Formula  Functional  Remark  Nearest surface Mo distance from adsorbate Br [Å]  Nearest surface Mo distance from adsorbate B [Å]  Length of the longest Br-B bond within the adsorbed species [Å]
BBr₂/Mo(321)  rev-vdW-DF2  some starts fell apart, so it may be short-lived  2.71  2.21  2.09